| crystal | space group | system | functional | result | experimental value |
|---|---|---|---|---|---|
| Y2Cd14Zn3 intermetallic | R-3m, No. 166 | - | a learned potential, at 300 K with vibrations, on a structure that the potential relaxed and DFT didn't | MLIP atomic volume at 300 K with phonon contributions 20.85 Å³ per atom | - |
| InPS4 | I-4, No. 82 | gap: HSE06 | the Bethe-Salpeter equation (on r2SCAN's bands) | Eb^BSE (lowest singlet exciton) 0.292 eV; first bright exciton energy above S1 43 meV; total oscillator strength f_tot of the first bright exciton 1.16 per nm³; oscillator strength of the first bright exciton along its strongest polarization direction 3.5 per nm³; ΔEST 107.7 meV | - |
| RbPN2 | I-42d, No. 122 | - | r2SCAN+rVV10 | ρ 4.62 g/cm³; energy relative to competing phases -18 meV atom⁻¹; energy of cohesion 4.20 eV per atom | - |
| YCu2 intermetallic | P6/mmm, No. 191 | - | r2SCAN, for the best-conducting or the mean polarisation | lowest plasmon excitation energy (polarization-averaged or polarized along the best-conducting direction) 5.48 eV | - |
| K3Sc(BO3)2 | P-3m1 | - | r²SCAN | ρ 2.79 g/cm³; energy relative to competing phases -14 meV atom⁻¹; energy of cohesion 5.67 eV per atom | - |
| ZnSnTeO6 | P312, No. 149 | - | PBE | enthalpy of formation -1.19 eV per atom | - |
| lanthanum nickel hydride (LaNi3H6) | R-3m, No. 166 | - | r²SCAN | enthalpy of formation -0.19 eV per atom | - |
| lutetium aluminum tungsten oxide (LuAlWO6) | P312, No. 149 | - | r2SCAN+rVV10 | enthalpy of formation -3.10 eV per atom | - |
| hexagonal GaTe | P63/mmc | - | r²SCAN | high-frequency relative permittivity 8.43 | GaTe (C2/m): electronic permittivity = 6.2 |
| SrZnGeO4 | I-4, No. 82 | - | r²SCAN | ρ 4.78 g/cm³; energy relative to competing phases 56 meV atom⁻¹; energy of cohesion 4.87 eV per atom | - |
| vanadium antimonate (VSbO4) | Pmn21, No. 31 | - | r²SCAN | calculated energy band gap 2.65 eV | - |
| Sr4PbSn | P21/m | - | r2SCAN+rVV10 | electron DOS mass 0.33 m₀; electron effective mass in the lightest direction 0.12 m₀; electron effective mass in the heaviest direction 0.61 m₀; energy separation to the next conduction band at the CBM 0.32 eV; density of states effective mass of holes mdh 0.73 m₀; smallest principal effective mass of holes 0.15 m₀ | - |